w-AlN, native nitrogen interstitial adjacent to a boron-on-aluminum substitution (N(i)–B(Al)), charge 0, spin 1/2, about Cs symmetry, nucleus: Al with 4 N at 1.88 to 1.91 Å, 4.21 Å from the atom with the most spin, mean of 2 alike by HSE (remark: the isotropic part lacks core polarization) => smallest-magnitude principal component of A(²⁷Al) 4.22 MHz, principal ²⁷Al hyperfine coupling of second-largest magnitude 4.44 MHz, principal ²⁷Al hyperfine coupling of largest magnitude 6.07 MHz